First-principles data

1. clean (111) facet of bixbyite-structured In2O3, F atom (bonded to 2 In of the surface) of reacted SiF4 (split into F3Si (on O) and F (on In)), at a coverage of 0.56/nm²: r2SCAN+rVV10 (remark: other products may be lower) minimum F–In bond distance to the substrate 2.21 Å, largest F(adsorbate)–In(surface) bond distance 2.32 Å, z coordinate relative to the highest non-hydrogen atom of the slab without adsorbate 0.3 Å